Relaxed structures from a DFT study of these cases:
- C on O's site with added H near the interface of amorphous Al2O3 on amorphous InGaZnO4
- C on O's site near the interface of amorphous Al2O3 on amorphous InGaZnO4

They can include metastable forms and reference structures, such as a clean host or a free molecule. Learned potentials proposed many of the starting structures, and made any amorphous part.

A periodic cell (Al52CGa20HIn20O157Zn20, charge +5), relaxed in r2SCAN:
271
Lattice="11 0 0 0 11 0 0 0 25.6374" pbc="T T T"
In 2.484 3.976 0.322
O 7.517 9.517 0.301
Zn 6.748 0.248 0.735
O 9.399 5.244 0.713
O 5.759 7.096 0.701
O 0.002 10.739 0.746
Zn 3.531 0.744 0.756
Ga 5.748 5.152 1.012
In 3.659 7.531 1.011
O 1.506 7.885 1.006
In 9.437 9.355 1.003
O 5.787 3.166 1.18
O 8.992 2.695 1.448
O 3.878 5.273 1.412
In 0.12 6.347 1.386
Zn 1.48 9.786 1.509
Zn 10.825 3.219 1.56
O 3.383 9.938 1.57
O 3.009 2.403 1.742
O 1.129 4.575 2.169
Zn 8.518 5.823 2.308
O 5.741 0.474 2.411
O 9.56 7.714 2.504
O 0.431 1.653 2.59
O 6.67 5.441 2.681
O 8.897 10.564 2.709
Ga 5.838 2.316 2.784
O 4.076 7.571 3.043
Zn 3.704 4.488 3.169
Ga 10.436 0.328 3.264
Ga 2.078 2.024 3.275
Zn 8.696 3.178 3.267
In 4.344 9.885 3.414
O 0.659 9.847 3.466
O 0.845 6.85 3.597
O 9.797 4.721 3.655
O 7.339 2.116 3.849
In 5.944 7.069 3.81
O 6.213 9.101 3.782
H 8.488 7.574 3.941
Ga 10.731 8.279 3.889
O 4.573 2.966 3.995
Ga 0.848 4.949 4.045
In 7.276 10.942 4.012
O 2.975 0.632 4.215
Zn 2.638 7.226 4.273
O 1.357 3.142 4.648
O 8.032 7.007 4.604
O 2.809 5.32 4.683
O 10.176 0.83 5.039
O 3.129 8.914 5.106
Zn 1.772 10.307 5.122
Ga 4.302 1.597 5.245
O 5.694 0.485 5.383
In 9.225 5.41 5.559
O 10.373 8.518 5.674
Zn 10.837 2.425 5.803
O 7.906 9.996 5.829
O 0.341 5.346 5.929
O 5.639 7.049 6.075
C 7.953 3.836 6.23
O 8.688 2.799 6.405
In 2.352 4.139 6.455
In 7.682 8.012 6.504
In 9.788 10.467 6.598
O 3.425 2.204 6.703
O 6.901 3.965 6.928
Zn 0.108 7.079 6.862
In 4.074 8.341 6.908
O 1.009 10.713 6.874
Zn 5.55 5.511 7.328
O 9.045 6.605 7.316
In 6.413 10.878 7.315
O 0.818 2.901 7.388
O 4.323 10.349 7.401
O 1.833 7.758 7.565
Zn 1.92 1.267 7.717
O 4 4.479 7.732
O 8.582 0.424 8.076
O 6.982 8.994 8.134
Ga 1.095 9.37 8.153
O 5.991 1.719 8.441
Ga 4.328 2.689 8.434
In 7.97 2.417 8.51
O 10.323 9.134 8.636
O 9.161 3.985 9.018
Zn 8.296 5.69 9.012
O 4.297 8.204 9.007
O 3.26 1.224 9.19
O 6.219 5.94 9.157
Ga 3.991 10.243 9.236
In 0.142 3.254 9.426
O 0.118 1.096 9.497
Zn 2.437 7.444 9.544
O 2.161 9.751 9.57
O 2.045 3.911 9.915
In 6.328 8.208 9.894
In 9.454 10.975 9.994
O 4.745 3.374 10.227
Ga 10.111 7.923 10.16
O 5.562 10.404 10.184
O 0.613 6.885 10.282
O 8.406 7.162 10.293
Zn 1.704 0.426 10.391
Ga 4.956 5.226 10.403
Zn 6.071 1.302 10.536
O 8.086 1.555 10.536
O 3.42 6.328 10.74
Ga 3.104 2.95 11.174
O 9.894 9.414 11.295
O 10.853 3.688 11.449
In 1.36 5.262 11.584
O 2.257 1.45 11.822
O 3.438 9.287 11.913
In 9.104 2.736 11.994
O 5.621 5.889 12.012
Ga 4.283 7.474 12.027
O 5.951 8.423 12.017
Zn 7.706 6.294 12.073
O 5.185 1.321 12.237
Zn 5.046 10.362 12.311
O 2.983 4.201 12.501
O 8.182 4.52 12.479
O 10.178 1.09 12.817
Ga 1.009 1.258 13.141
Ga 9.86 8.942 13.096
O 8.361 7.786 13.226
Ga 2.312 9.083 13.348
O 0.594 8.206 13.356
Zn 4.403 4.943 13.493
O 0.479 5.494 13.531
O 3.313 7.205 13.519
Ga 5.919 2.043 13.712
O 7.806 2.161 13.774
Ga 6.744 8.451 13.822
O 6.281 10.211 14.043
O 1.517 10.709 13.95
O 5.896 3.84 14.07
Al 7.732 4.079 14.132
O 0.993 2.627 14.298
Al 0.07 4.087 14.443
Al 0.667 6.898 14.561
O 9.537 9.907 14.597
In 9.313 1.004 14.851
O 9.404 3.805 14.928
O 7.486 5.599 15.074
O 3.119 9.175 15.091
Al 3.673 7.47 15.338
O 5.784 7.611 15.251
O 5.341 1.446 15.391
O 4.184 5.676 15.414
O 10.243 7.165 15.557
O 1.987 6.695 15.665
Al 1.971 10.384 15.698
Al 6.192 10.917 15.666
O 3.081 3.377 15.856
Al 5.872 5.699 15.904
Al 9.886 8.911 16.039
Al 1.416 2.503 16.113
O 0.692 4.283 16.143
Al 2.537 5.037 16.126
Al 8.692 6.448 16.09
O 7.835 0.274 16.251
O 2.223 0.975 16.309
O 10.54 1.876 16.434
Al 4.619 2.748 16.432
O 8.257 8.207 16.391
O 0.483 9.623 16.405
Al 9.729 3.484 16.789
O 5.767 4.087 16.831
O 5.559 9.739 16.804
Al 6.577 8.228 16.954
O 8.062 2.756 17.294
O 8.928 5.103 17.251
O 3.958 7.654 17.283
O 6.68 6.393 17.423
Al 7.285 4.284 17.698
O 2.735 10.137 17.683
Al 7.915 1.093 17.82
Al 4.211 9.298 17.843
O 4.279 1.884 17.916
O 2.541 5.204 17.885
O 1.528 2.56 18.093
Al 0.988 9.556 18.123
Al 2.628 1.017 18.155
Al 2.763 6.87 18.349
O 10.3 3.463 18.584
O 1.389 7.911 18.573
O 10.221 9.064 18.621
O 6.493 0.505 18.691
Al 1.18 4.293 18.665
O 6.819 8.516 18.733
O 9.355 0.788 18.798
Al 10.916 1.772 18.775
O 0.904 0.195 18.885
O 0.124 5.699 18.964
Al 7.255 6.809 19.167
Al 9.468 5.017 19.315
Al 10.725 7.41 19.308
Al 5.084 1.466 19.446
O 7.518 4.676 19.401
O 8.975 6.802 19.412
O 4.606 9.329 19.627
Al 9.52 10.272 19.7
Al 6.43 9.961 19.806
O 3.366 0.827 19.906
O 3.51 6.742 19.941
O 5.993 6.376 20.337
O 5.923 2.799 20.393
O 1.915 4.237 20.355
O 0.483 1.897 20.568
O 8.032 10.168 20.561
Al 4.9 7.75 20.7
Al 1.028 0.174 20.776
Al 6.148 4.622 20.757
O 5.592 0.316 20.935
O 2.101 9.721 20.859
Al 3.009 5.463 21.033
O 0.172 7.444 21.023
Al 3.791 10.4 20.976
O 9.783 4.691 21.093
O 10.504 10.327 21.121
Al 1.356 3.034 21.536
O 6.251 8.731 21.486
O 4.416 4.561 21.62
Al 6.48 1.694 21.707
Al 1.754 8.134 21.741
Al 0.169 5.776 21.832
O 3.713 8.272 21.981
Al 7.661 9.507 22.14
O 8.186 2.113 22.161
O 1.959 6.311 22.163
Al 8.77 3.834 22.256
O 7.221 4.732 22.258
O 2.752 2.404 22.488
O 1.077 0.342 22.633
O 0.655 4.102 22.706
O 3.906 10.865 22.813
Al 4.164 3.373 22.896
Al 10.714 10.092 22.875
O 9.137 9.021 23.012
O 5.604 2.353 23.117
O 7.082 10.952 23.158
Al 2.549 0.839 23.333
O 0.884 8.695 23.329
O 10.28 6.109 23.37
O 5.213 6.371 23.534
Al 4.304 7.801 23.546
Al 8.37 1.177 23.696
Al 6.745 5.691 23.67
Al 5.367 10.733 23.788
Al 9.404 7.503 23.902
O 9.298 3.723 23.983
O 9.964 0.484 24.054
Al 10.934 4.513 24.246
O 7.71 7.101 24.272
O 5.401 9.036 24.305
O 4.084 3.519 24.672
O 3.009 7.674 24.682
Al 1.221 7.596 24.759
O 2.107 0.803 25.017
Al 5.712 2.603 25.011
O 7.488 1.891 25.073
O 6.757 4.543 25.079
O 5.149 0.792 25.228
Al 0.338 1.052 25.172
O 1.11 5.615 25.172
Al 6.625 8.159 25.247
O 0.495 2.931 25.329
O 10.343 7.895 25.357
Ga 8.395 3.647 25.631

A periodic cell (Al52CGa20HIn20O157Zn20, charge +5), relaxed in r2SCAN:
271
Lattice="11 0 0 0 11 0 0 0 25.6374" pbc="T T T"
Ga 8.395 3.631 0
O 7.516 9.539 0.251
In 2.525 3.938 0.351
Zn 6.769 0.276 0.728
O 5.805 7.113 0.748
Zn 3.527 0.638 0.764
O 9.475 5.181 0.801
In 9.426 9.336 0.924
Ga 5.791 5.135 1.007
O 1.546 7.873 1.042
O -0.001 10.837 0.964
In 3.714 7.507 1.103
O 5.806 3.144 1.151
O 3.917 5.227 1.33
O 8.976 2.638 1.429
In 0.165 6.358 1.43
Zn 10.762 3.392 1.583
Zn 1.483 9.702 1.647
O 2.945 2.287 1.68
O 3.397 9.84 1.695
O 1.204 4.626 2.255
O 5.701 0.535 2.374
Zn 8.556 5.99 2.377
O 9.611 7.739 2.356
O 8.824 10.589 2.622
O 0.314 1.876 2.741
O 6.744 5.372 2.656
Ga 5.787 2.373 2.789
Ga 10.433 0.354 2.886
Zn 8.571 3.285 3.174
O 4.094 7.073 3.157
Ga 2.046 2.167 3.26
Zn 3.769 4.884 3.269
O 0.503 9.877 3.51
O 9.787 4.712 3.648
In 4.33 10.097 3.552
O 0.733 6.924 3.699
O 6.118 9.107 3.676
In 6.077 7.069 3.821
O 7.315 2.125 3.873
O 4.494 3.089 3.942
Ga 10.477 8.284 3.926
In 7.208 10.911 3.914
Ga 0.817 5 4.127
O 2.872 0.729 4.213
Zn 2.549 7.304 4.309
O 8.074 7.047 4.589
O 1.375 3.194 4.718
O 2.709 5.408 4.836
O 9.985 0.969 5.026
H 9.092 1.358 4.974
O 3.11 8.992 5.039
Zn 1.693 10.338 5.067
O 5.508 0.439 5.229
Ga 4.227 1.716 5.197
In 9.104 5.468 5.502
O 10.267 8.576 5.734
Zn 10.837 2.594 5.82
O 7.846 10.131 5.787
O 0.216 5.311 5.976
O 5.603 7.067 6.083
C 7.944 3.847 6.254
O 8.698 2.816 6.437
In 7.715 8.042 6.405
In 2.34 4.192 6.541
O 3.427 2.248 6.717
In 9.734 10.47 6.664
O 0.938 10.763 6.824
Zn 0.023 7.056 6.891
In 4.049 8.332 6.862
O 6.908 3.966 6.974
In 6.346 10.884 7.244
Zn 5.549 5.553 7.334
O 9.027 6.613 7.344
O 0.825 2.912 7.435
O 4.281 10.345 7.363
O 1.8 7.775 7.499
Zn 1.923 1.275 7.699
O 4.02 4.499 7.787
O 6.964 8.999 8.042
O 8.567 0.429 8.113
Ga 1.078 9.386 8.093
O 5.981 1.701 8.395
Ga 4.333 2.692 8.442
In 7.954 2.417 8.536
O 10.318 9.159 8.629
Zn 8.301 5.699 8.997
O 4.279 8.208 8.973
O 9.142 3.974 9.089
O 3.259 1.212 9.172
O 6.215 5.957 9.169
Ga 3.981 10.229 9.207
O 0.109 1.099 9.513
In 0.136 3.253 9.457
Zn 2.427 7.471 9.525
O 2.143 9.752 9.518
In 6.335 8.214 9.832
O 2.052 3.905 9.921
In 9.451 10.99 10.038
Ga 10.11 7.93 10.142
O 5.56 10.392 10.145
O 4.758 3.354 10.236
O 0.613 6.889 10.252
O 8.401 7.181 10.281
Zn 1.707 0.419 10.374
Ga 4.944 5.221 10.388
Zn 6.059 1.28 10.53
O 8.063 1.554 10.556
O 3.409 6.332 10.721
Ga 3.107 2.943 11.182
O 9.906 9.407 11.297
O 10.873 3.688 11.483
In 1.381 5.276 11.577
O 2.265 1.435 11.811
O 3.432 9.281 11.886
In 9.104 2.748 11.991
O 5.609 5.881 12.004
Zn 7.695 6.296 12.047
Ga 4.292 7.467 12.007
O 5.958 8.418 11.988
O 5.188 1.297 12.237
Zn 5.049 10.341 12.297
O 2.994 4.201 12.499
O 8.18 4.527 12.477
O 10.179 1.082 12.794
Ga 1.011 1.244 13.127
Ga 9.867 8.922 13.095
O 8.363 7.773 13.221
O 0.605 8.195 13.349
Ga 2.324 9.072 13.338
Zn 4.421 4.935 13.488
O 0.502 5.489 13.525
O 3.327 7.209 13.509
Ga 5.93 2.027 13.705
O 7.817 2.155 13.768
Ga 6.744 8.438 13.807
O 1.525 10.698 13.941
O 6.284 10.196 14.036
O 5.905 3.823 14.065
Al 7.739 4.074 14.128
O 1.005 2.61 14.288
Al 0.085 4.075 14.425
Al 0.683 6.889 14.558
O 9.552 9.896 14.592
In 9.322 0.994 14.84
O 9.419 3.801 14.915
O 7.493 5.589 15.076
O 3.132 9.168 15.084
O 5.795 7.601 15.247
Al 3.687 7.462 15.332
O 5.353 1.433 15.386
O 4.196 5.666 15.407
O 10.257 7.156 15.548
O 2.002 6.687 15.662
Al 1.982 10.375 15.689
Al 6.202 10.902 15.661
O 3.095 3.366 15.852
Al 5.881 5.691 15.907
Al 9.9 8.9 16.035
Al 1.43 2.491 16.103
O 0.706 4.27 16.128
Al 2.547 5.026 16.122
Al 8.708 6.437 16.083
O 7.845 0.263 16.242
O 2.238 0.963 16.304
O 10.553 1.865 16.422
Al 4.634 2.739 16.426
O 8.273 8.194 16.391
O 0.499 9.609 16.402
Al 9.747 3.477 16.779
O 5.781 4.077 16.829
O 5.574 9.725 16.805
Al 6.594 8.216 16.953
O 8.945 5.093 17.246
O 8.079 2.746 17.287
O 3.972 7.639 17.283
O 6.692 6.382 17.425
Al 7.303 4.274 17.692
O 2.753 10.125 17.682
Al 7.93 1.081 17.812
Al 4.226 9.282 17.845
O 4.3 1.877 17.913
O 2.553 5.188 17.883
Al 2.647 1.006 18.148
O 1.543 2.546 18.089
Al 1.007 9.54 18.119
Al 2.781 6.852 18.352
O 10.316 3.45 18.578
O 1.409 7.896 18.576
O 10.239 9.045 18.619
O 6.512 0.491 18.689
Al 1.197 4.276 18.671
O 6.837 8.501 18.733
O 9.372 0.771 18.789
Al 10.932 1.758 18.77
O 0.92 0.179 18.881
O 0.14 5.682 18.965
Al 7.272 6.792 19.169
Al 9.486 4.999 19.321
Al 10.745 7.393 19.313
Al 5.109 1.456 19.442
O 7.538 4.662 19.397
O 8.993 6.785 19.425
O 4.62 9.31 19.631
Al 9.538 10.256 19.693
Al 6.447 9.943 19.805
O 3.387 0.819 19.898
O 3.525 6.72 19.947
O 6.012 6.356 20.344
O 5.961 2.776 20.399
O 1.926 4.217 20.366
O 0.496 1.88 20.562
O 8.05 10.159 20.556
Al 4.917 7.731 20.71
Al 1.044 0.155 20.766
Al 6.176 4.6 20.762
O 5.609 0.297 20.934
O 2.128 9.704 20.86
Al 3.03 5.438 21.041
O 0.203 7.419 21.028
Al 3.81 10.399 20.968
O 9.81 4.664 21.097
O 10.523 10.3 21.115
Al 1.363 3.009 21.546
O 6.274 8.714 21.481
O 4.438 4.532 21.624
Al 6.517 1.662 21.711
Al 1.791 8.108 21.74
Al 0.195 5.749 21.84
O 3.731 8.228 21.998
Al 7.685 9.49 22.131
O 8.226 2.085 22.182
O 1.982 6.281 22.177
Al 8.804 3.811 22.273
O 7.253 4.711 22.264
O 2.758 2.366 22.493
O 1.076 0.332 22.617
O 0.67 4.074 22.727
O 3.911 10.841 22.807
Al 4.18 3.329 22.886
Al 10.757 10.062 22.87
O 9.168 9.013 23
O 5.621 2.311 23.11
O 7.105 10.93 23.148
Al 2.545 0.799 23.341
O 0.939 8.676 23.327
O 10.293 6.085 23.372
O 5.25 6.356 23.559
Al 4.315 7.77 23.57
Al 8.398 1.14 23.716
Al 6.785 5.683 23.672
Al 5.381 10.708 23.771
Al 9.439 7.495 23.885
O 9.324 3.704 24.006
O 9.994 0.438 24.143
Al 10.958 4.508 24.271
O 7.747 7.1 24.28
O 5.416 9.017 24.29
O 4.093 3.466 24.657
O 3.057 7.662 24.745
Al 1.274 7.575 24.772
O 2.076 0.7 25.024
Al 5.696 2.552 25.006
O 7.48 1.857 25.065
O 6.804 4.555 25.085
O 5.132 0.747 25.22
Al 0.348 1.08 25.245
O 1.127 5.616 25.195
Al 6.634 8.151 25.241
O 10.401 7.929 25.313
O 0.517 2.934 25.383

A periodic cell (Al52CGa20HIn20O157Zn20, charge +5), relaxed in r2SCAN:
271
Lattice="11 0 0 0 11 0 0 0 25.6374" pbc="T T T"
Ga 8.474 3.623 0.096
O 0.425 10.209 0.161
In 2.52 3.842 0.3
O 7.599 9.474 0.316
O 9.29 5.222 0.739
O 5.745 7.099 0.702
Zn 6.908 0.226 0.777
Zn 3.662 0.692 0.763
In 3.61 7.416 1.049
In 9.514 9.246 1.031
Ga 5.824 5.205 1.113
In 0.167 6.197 1.138
O 1.475 7.904 1.166
O 5.902 3.163 1.281
Zn 10.997 2.745 1.442
O 3.914 5.218 1.391
O 9.105 2.599 1.563
O 3.395 10.019 1.723
O 3.147 2.397 1.803
Zn 1.5 9.884 1.814
O 0.987 4.338 2.073
O 0.745 1.022 2.371
Zn 8.587 5.781 2.432
O 9.641 7.545 2.433
O 5.981 0.358 2.528
O 8.986 10.571 2.612
Ga 6.079 2.215 2.812
O 6.72 5.502 2.809
Zn 3.802 4.151 3.019
O 4.244 7.553 3.046
Ga 2.224 1.743 3.242
Ga 10.457 0.228 3.436
Zn 9.006 2.901 3.448
In 4.483 9.714 3.441
O 1.024 6.657 3.557
O 0.517 9.649 3.677
O 9.772 4.662 3.828
Ga 0.911 4.797 3.897
Ga 10.747 7.927 3.867
O 7.458 2.03 4.04
O 4.776 2.776 4.013
O 6.322 9.031 4.092
In 6.02 6.987 4.154
In 7.458 10.794 4.204
O 3.16 0.49 4.33
Zn 2.83 7.027 4.258
O 1.483 2.934 4.435
O 2.901 5.082 4.481
O 10.072 1.343 4.817
O 3.1 8.809 5.086
Zn 1.803 10.182 5.109
Ga 4.609 1.419 5.242
O 10.272 7.497 5.578
O 5.938 0.292 5.729
C 7.375 3.731 5.653
In 9.219 5.401 5.675
O 7.553 6.685 5.672
Zn 10.967 2.775 5.769
O 8.76 10.065 5.75
O 0.482 4.863 5.915
O 4.832 6.728 6.033
O 6.406 3.554 6.216
In 2.546 3.893 6.173
O 3.8 2.196 6.667
In 8.694 8.27 6.807
O 0.906 10.636 6.788
In 9.805 0.457 6.899
Zn 0.363 6.512 7.001
In 3.876 8.308 6.967
O 1.257 2.546 7.244
O 9.47 2.601 7.195
Zn 6.321 6.548 7.234
H 4.431 5.083 7.328
Zn 2.453 0.891 7.492
O 1.805 7.636 7.625
O 9.463 6.091 7.651
O 3.93 10.312 7.695
O 3.762 4.577 7.827
In 6.175 10.698 7.752
O 6.86 8.521 7.904
Ga 0.91 9.258 8.037
O 8.245 0.204 8.37
O 10.172 8.798 8.425
O 5.965 1.823 8.514
Ga 4.35 2.76 8.45
In 7.952 2.371 8.653
O 6.365 5.397 8.753
In 0.048 3.105 8.863
O 4.3 8.014 9.101
O 10.795 0.98 9.198
Zn 8.346 5.472 9.157
O 3.152 1.544 9.272
Zn 2.317 7.094 9.495
O 1.876 9.744 9.51
Ga 3.783 9.777 9.649
O 9.173 3.78 9.695
O 5.626 10.312 9.887
O 1.571 3.938 9.96
In 6.431 8.204 10.005
Zn 1.492 0.554 10.06
Ga 4.984 5.272 10.094
Ga 10.079 7.859 10.075
O 4.614 3.474 10.229
O 8.366 7.137 10.243
O 0.53 6.787 10.321
In 9.31 0.116 10.409
Zn 5.856 1.263 10.537
O 7.806 1.587 10.679
O 3.393 6.173 10.749
Ga 2.888 2.932 10.948
O 9.846 9.308 11.224
O 5.886 6.389 11.27
O 2.054 1.416 11.612
O 3.461 9.358 11.625
In 1.165 5.192 11.653
In 9.017 2.897 11.819
Ga 4.332 7.428 11.912
Zn 7.814 6.421 12.082
O 5.892 8.633 12.187
O 10.064 0.932 12.278
O 5.106 1.238 12.284
O 10.864 3.588 12.32
O 2.797 4.035 12.446
O 8.114 4.639 12.483
Zn 5.004 10.359 12.571
Ga 0.814 1.238 12.906
Ga 9.877 9.041 13.066
Ga 2.31 9.118 13.19
O 8.364 7.897 13.254
O 0.576 8.272 13.325
O 3.316 7.401 13.395
O 0.515 5.583 13.617
Ga 5.983 1.999 13.677
O 7.85 2.207 13.72
Zn 3.987 4.365 13.819
O 1.516 10.745 13.768
O 5.845 3.83 13.919
Ga 6.763 8.559 13.907
Al 10.953 3.977 14.121
Al 7.689 4.131 14.115
O 6.336 10.326 14.171
O 0.527 2.253 14.394
O 9.559 10.085 14.539
Al 0.616 7.001 14.578
In 9.356 1.184 14.903
O 9.343 3.817 14.942
O 7.435 5.671 15.035
O 3.129 9.287 14.98
O 4.121 5.746 15.312
Al 3.648 7.563 15.266
O 5.732 7.684 15.261
O 5.391 1.536 15.402
Al 1.94 10.477 15.543
O 3.096 3.451 15.635
O 1.97 6.819 15.634
O 10.196 7.309 15.554
Al 6.241 0.028 15.785
O 0.691 4.257 15.935
Al 5.811 5.814 15.851
Al 2.406 5.103 16.043
Al 9.836 9.056 16
Al 1.299 2.504 16.087
Al 8.645 6.559 16.052
O 2.223 1.037 16.24
O 7.903 0.392 16.302
O 8.182 8.34 16.298
O 0.473 9.726 16.334
Al 4.614 2.836 16.391
O 10.497 1.941 16.648
Al 9.738 3.626 16.777
O 5.747 4.193 16.754
O 5.546 9.814 16.838
Al 6.538 8.296 16.971
O 8.946 5.234 17.212
O 3.937 7.719 17.244
O 8.053 2.899 17.328
O 6.686 6.458 17.394
Al 7.266 4.442 17.659
O 2.733 10.219 17.657
O 2.475 5.266 17.793
Al 4.18 9.354 17.847
Al 7.937 1.237 17.863
O 4.271 1.999 17.875
O 1.555 2.639 18.029
Al 2.635 1.084 18.109
Al 0.987 9.641 18.053
Al 2.744 6.921 18.317
O 10.349 3.599 18.577
O 1.397 8.01 18.568
O 10.223 9.164 18.597
O 6.492 0.594 18.651
Al 10.906 1.849 18.677
Al 1.2 4.35 18.701
O 6.809 8.567 18.733
O 0.9 0.262 18.849
O 9.338 0.905 18.871
O 0.183 5.788 19.072
Al 7.263 6.865 19.19
Al 9.491 5.114 19.337
Al 10.742 7.513 19.341
Al 5.097 1.572 19.409
O 7.507 4.813 19.375
O 8.996 6.896 19.387
O 4.578 9.39 19.627
Al 9.521 10.36 19.7
O 3.387 0.914 19.849
Al 6.425 10.021 19.801
O 3.528 6.773 19.891
O 2.05 4.241 20.299
O 5.935 2.887 20.382
O 6 6.464 20.375
O 0.547 1.958 20.525
O 8.037 10.191 20.552
Al 1.032 0.259 20.741
Al 4.866 7.814 20.721
Al 6.156 4.706 20.785
O 5.604 0.407 20.879
Al 3.838 10.526 20.946
Al 3.033 5.526 21.033
O 2.132 9.877 20.98
O 9.739 4.77 21.093
O 0.139 7.571 21.071
O 10.517 10.452 21.122
Al 1.459 3.066 21.477
O 6.198 8.836 21.467
Al 6.505 1.754 21.69
O 4.447 4.647 21.666
Al 1.738 8.202 21.811
Al 0.15 5.829 21.852
O 3.671 8.236 22.023
O 8.2 2.187 22.126
O 1.918 6.344 22.101
Al 7.638 9.538 22.14
Al 8.763 3.919 22.294
O 7.196 4.801 22.306
O 2.852 2.434 22.424
O 0.665 4.085 22.603
Al 10.583 10.109 22.844
O 4.003 10.893 22.783
O 1.025 0.514 22.875
Al 4.237 3.416 22.918
O 9.105 8.948 22.95
O 7.11 0.017 23.127
O 5.666 2.381 23.127
Al 2.68 0.895 23.299
O 0.849 8.884 23.303
O 10.233 6.004 23.379
Al 4.235 7.886 23.639
Al 8.391 1.279 23.686
O 5.122 6.42 23.681
Al 6.666 5.709 23.751
Al 5.439 10.773 23.818
Al 9.404 7.432 23.881
O 9.862 0.385 24.023
O 9.309 3.622 23.999
Al 10.992 4.316 24.187
O 7.7 7.087 24.288
O 5.457 9.072 24.303
O 4.15 3.477 24.693
Al 0.539 0.852 24.751
O 2.921 8.072 24.792
O 2.365 0.861 24.995
Al 1.148 8.54 25.04
O 7.56 1.921 25.132
Al 5.8 2.65 25.066
O 6.749 4.515 25.124
O 0.483 2.644 25.181
O 1.165 5.23 25.179
O 5.288 0.801 25.284
O 10.375 7.852 25.314
Al 6.639 8.159 25.271
